Simulation summary

We ran r2SCAN+rVV10 on tungsten(V) oxytribromide (P-1, no. 2) and found that its calculated smallest valence-to-conduction band separation at the same k-point is 0.63 eV. We ran HSE on orthorhombic lanthanum gallium oxide and found that its calculated band gap is 5.5 eV. As measured, it has a band gap of 4.4 eV (orthorhombic perovskite). When HgTi2Si2N5 (P-3m1, no. 164) is calculated with r2SCAN+rVV10, for the best-conducting or the mean polarisation, the lowest plasmon energy (best-conducting or mean polarization) is 12.33 eV. We ran a learned potential, harmonic, on a structure that the potential relaxed and DFT didn't on ScTcRuSb (P4/nmm) (element: Sb) and found that its lowest zone-center optical phonon frequency (MLIP, imaginary shown as negative) is 103 1/cm, its MLIP highest zone-center phonon frequency without the non-analytical correction is 285 1/cm, its phonon ω_min over cell-doubling q (ML potential, < 0 if imaginary) is 87 1/cm, its MLIP minimum phonon frequency ω_min (negative if imaginary, otherwise 0) is 0 1/cm, its highest phonon wavenumber calculated with a machine-learning force field is 293 1/cm and its first moment of the normalised phonon DOS from a machine-learned potential is 186 1/cm. When LaGeTaO6 (P312, no. 149) is calculated with r²SCAN (remark: without LO-TO splitting), the ω_max(Γ) is 762 1/cm. We ran r²SCAN on LiPt3BeZn (P4mm, no. 99) and found that its D_calc is 14.67 g/cm3, its energy relative to competing phases is 47 meV per atom, its cohesive energy is 4.63 eV/atom and its density of states at the Fermi energy is 0.129 per eV per atom. When KNaCdO2 (C2/c, no. 15) is calculated with r²SCAN, the conduction-band density of states effective mass is 0.37 m0, the effective electron mass mn* in the direction of lowest mass is 0.36 m0, the m*e along the heaviest axis is 0.40 m0, the energy of the next band above the CBM at the same k-point, relative to the CBM is 3.46 eV, the hole density-of-states effective mass is 2.25 m0 and the effective hole mass mh* along the direction of smallest mass is 1.50 m0. When Al3AsS3 (Pmm2, no. 25) (gap: HSE06, wavelength: 589, thickness: 500) is calculated with r2SCAN with independent particles and HSE06's gap, at long wavelengths, the long-wavelength refractive index (IPA) is 2.29 and the long-wavelength birefringence in the independent-particle approximation is 0.015.